Compound & Space group & Functional & Calculated energy band gap [eV] \\
\hline
CuNi3S8 & R-3 & DFT-HSE06 & 0.00 \\